The band of the rock of CH3 bonded to C (mixed with the C-C stretch of CH3 bonded to C; the higher in wavenumber of 2 such; 3 modes per cell) at the reacting site after the step Si-H* + Hf(NEtMe)4 → Si-Hf(NEtMe)3* + HNEtMe on H-terminated Si(111) (one H per surface Si atom) (simulation cell of 1.2 nm²) was studied in r2SCAN+rVV10 (remark: the product may have lower forms), where its intensity-weighted centroid of the harmonic frequencies equals 1071 cm⁻¹.